Q: What does LAK give for Ag5Al7 (P2/m)?
A: The density of states N(E) averaged over approximately E_F ± 0.4 eV is 0.324 states/eV per atom.

Task: estimate the PBEsol result for Ni substituting for Ir in CrIr3 (Pm-3m) (16.7% Ni).
Answer: density of states N(E) averaged over approximately E_F ± 0.4 eV 1.001 states/eV per atom, spin polarization around the Fermi energy 36.95 %, net spin magnetisation per cell 2.359 Bohr magnetons and largest on-site spin moment 1.656 Bohr magnetons

Q: What does PBEsol give for iron on the nickel site (FeNi) in IrRhNi2Al4 intermetallic (P4/mmm) (sublattice concentration 1/8)?
A: The density of states N(E) averaged over approximately E_F ± 0.4 eV is 0.401 states/eV per atom, the spin polarization around the Fermi energy is 1.31 %, the net spin magnetisation per cell is 0.591 Bohr magnetons and the largest on-site spin moment is 0.521 Bohr magnetons.

Task: estimate the HSE06 result for YNb2Fe2 intermetallic (I4/mmm).
Answer: density of states N(E) averaged over approximately E_F ± 0.4 eV 0.498 states/eV per atom

Q: What does PBEsol give for a neutral missing cobalt atom (VCo) in CoPt6Ni5 intermetallic (P4/mmm) (periodic cell with 48 atoms)?
A: The density of states N(E) averaged over approximately E_F ± 0.4 eV is 1.417 states/eV per atom, the spin polarization around the Fermi energy is -37.83 % and the largest on-site spin moment is 2.020 Bohr magnetons.

Task: estimate the PBEsol result for a neutral missing zirconium atom (VZr) in HfZrMoRh intermetallic (F-43m) (periodic cell with 32 atoms).
Answer: density of states N(E) averaged over approximately E_F ± 0.4 eV 0.975 states/eV per atom

Task: estimate the PBEsol result for indium on the palladium site (InPd) in Ba4PdCuZn2 intermetallic (P-6m2) (sublattice concentration 1/4).
Answer: density of states N(E) averaged over approximately E_F ± 0.4 eV 0.823 states/eV per atom

Q: What does optB88-vdW give for ordered Sn0.5Si0.3Ge0.2 (Cm)?
A: The density of states N(E) averaged over approximately E_F ± 0.4 eV is 0.098 states/eV per atom.

Task: estimate the OFR2 result for Zr2Zn3Ga3 intermetallic (Pmmm).
Answer: density of states N(E) averaged over approximately E_F ± 0.4 eV 0.259 states/eV per atom

Task: estimate the HSE12s result for Sb substituting for Si in Hf3IrAl3Si2 (P31m) (1 in 6).
Answer: density of states N(E) averaged over approximately E_F ± 0.4 eV 0.526 states/eV per atom

Task: estimate the r2SCAN+rVV10 result for Rh substituting for Co in Hf3Co (Cmcm) (25% Rh).
Answer: density of states N(E) averaged over approximately E_F ± 0.4 eV 1.083 states/eV per atom

Q: What does HSE06 give for a neutral niobium self-interstitial (Nb_{i}) in tantalum niobium nitride (TaNbN) (P-3m1) (periodic cell with 24 atoms)?
A: The density of states N(E) averaged over approximately E_F ± 0.4 eV is 0.395 states/eV per atom.